Calculated properties

Q: What does r2SCAN give for rhombohedral V₂CaS₃ (space group R-3c)?
A: The formation energy from the elements is -1.56 eV atom⁻¹.

Task: estimate the r²SCAN+rVV10 result for orthorhombic In₂SiSe₅ (space group Pnnm).
Answer: formation energy from the elements -0.59 eV atom⁻¹

Task: estimate the r²SCAN+rVV10 result for rhombohedral Sc₂BiSe₅ (space group R-3m).
Answer: formation energy from the elements -1.24 eV atom⁻¹

Task: estimate the r2SCAN result for hexagonal MnTi₂Sb₃ (space group P6₃/mmc).
Answer: formation energy from the elements -0.46 eV atom⁻¹